DFT results

crystal; symmetry; system; functional; remark; top zone-centre optical mode [cm⁻¹]
H8Ni3O12P2; P21/c, monoclinic; -; r²SCAN; without LO-TO splitting; 3350
FeMgSc2; P4/mmm, tetragonal; (001) plane strained biaxially by -1%; HSE12; without LO-TO splitting; 296
BiAsSb2S3Te3; Pm; -; PET-MAD-S 1.6+D3(BJ) (machine-learned potential); without LO-TO splitting; 266
InOSc2; R-3m, rhombohedral; -; HSE06; without LO-TO splitting; 427